Simulation summary

When AgGaTeS (Cc) is calculated with r2SCAN+rVV10, the rms displacement along one axis at 298 K (Ag) is 0.170 Å, the rms displacement along one axis at 298 K (Ga) is 0.115 Å, the rms displacement along one axis at 298 K (Te) is 0.121 Å and the rms displacement along one axis at 298 K (S) is 0.118 Å.
We ran r2SCAN+rVV10 on niobium(IV) chloride (C2/m) and found that its rms displacement along one axis at 298 K (Nb) is 0.120 Å and its rms displacement along one axis at 298 K (Cl) is 0.147 Å.
When CsLaS<sub>2</sub> (R-3m) is calculated with r2SCAN+rVV10, the rms displacement along one axis at 298 K (Cs) is 0.136 Å, the rms displacement along one axis at 298 K (La) is 0.092 Å and the rms displacement along one axis at 298 K (S) is 0.104 Å.
When BaMn2O4(O2)2 (Fddd) is calculated with r²SCAN, the rms displacement along one axis at 298 K (Ba) is 0.114 Å, the rms displacement along one axis at 298 K (Mn) is 0.093 Å and the rms displacement along one axis at 298 K (O) is 0.118 Å.
We ran r2SCAN+U on FeIn2PuO8 (Cmmm) and found that its rms displacement along one axis at 298 K (Fe) is 0.095 Å, its rms displacement along one axis at 298 K (In) is 0.068 Å, its rms displacement along one axis at 298 K (Pu) is 0.056 Å and its rms displacement along one axis at 298 K (O) is 0.089 Å.
We ran r2SCAN+rVV10 on Cu<sub>2</sub>HgSiTe<sub>2</sub>Se<sub>2</sub> (C2) and found that its rms displacement along one axis at 298 K (Cu) is 0.137 Å, its rms displacement along one axis at 298 K (Hg) is 0.154 Å, its rms displacement along one axis at 298 K (Si) is 0.099 Å, its rms displacement along one axis at 298 K (Te) is 0.108 Å and its rms displacement along one axis at 298 K (Se) is 0.109 Å.
When Y<sub>3</sub>CrS<sub>6</sub> (Pnnm) is calculated with r²SCAN, the rms displacement along one axis at 298 K (Y) is 0.079 Å, the rms displacement along one axis at 298 K (Cr) is 0.074 Å and the rms displacement along one axis at 298 K (S) is 0.079 Å.
We ran r²SCAN on Ga-jadeite (NaGaSi<sub>2</sub>O<sub>6</sub>) and found that its rms displacement along one axis at 298 K (Na) is 0.107 Å, its rms displacement along one axis at 298 K (Ga) is 0.063 Å, its rms displacement along one axis at 298 K (Si) is 0.060 Å and its rms displacement along one axis at 298 K (O) is 0.077 Å.
When CuPt<sub>2</sub>F<sub>12</sub> (P-1) is calculated with r2SCAN+rVV10, the rms displacement along one axis at 298 K (Cu) is 0.088 Å, the rms displacement along one axis at 298 K (Pt) is 0.088 Å and the rms displacement along one axis at 298 K (F) is 0.121 Å.
We ran r²SCAN on Sr3BiO6 (R-3) and found that its rms displacement along one axis at 298 K (Sr) is 0.093 Å, its rms displacement along one axis at 298 K (Bi) is 0.080 Å and its rms displacement along one axis at 298 K (O) is 0.104 Å.
We ran r²SCAN on GaAlP<sub>2</sub> (I-42d) and found that its rms displacement along one axis at 298 K (Ga) is 0.084 Å, its rms displacement along one axis at 298 K (Al) is 0.083 Å and its rms displacement along one axis at 298 K (P) is 0.079 Å.
When Na2ZrSe3 (C2/m) is calculated with r²SCAN, the rms displacement along one axis at 298 K (Na) is 0.144 Å, the rms displacement along one axis at 298 K (Zr) is 0.104 Å and the rms displacement along one axis at 298 K (Se) is 0.100 Å.
When Pt<sub>2</sub>GaCrO<sub>8</sub> (Cmmm) is calculated with r²SCAN, the rms displacement along one axis at 298 K (Pt) is 0.046 Å, the rms displacement along one axis at 298 K (Ga) is 0.062 Å, the rms displacement along one axis at 298 K (Cr) is 0.055 Å and the rms displacement along one axis at 298 K (O) is 0.070 Å.
We ran r2SCAN+U on MnHfF<sub>6</sub> (R-3) and found that its rms displacement along one axis at 298 K (Mn) is 0.101 Å, its rms displacement along one axis at 298 K (Hf) is 0.095 Å and its rms displacement along one axis at 298 K (F) is 0.153 Å.
When barium disulfide (C2/c) is calculated with r2SCAN+rVV10, the rms displacement along one axis at 298 K (Ba) is 0.118 Å and the rms displacement along one axis at 298 K (S) is 0.128 Å.
When In(TeO<sub>3</sub>)F (P2<sub>1</sub>/c) is calculated with r2SCAN+rVV10, the rms displacement along one axis at 298 K (In) is 0.088 Å, the rms displacement along one axis at 298 K (Te) is 0.087 Å, the rms displacement along one axis at 298 K (O) is 0.106 Å and the rms displacement along one axis at 298 K (F) is 0.131 Å.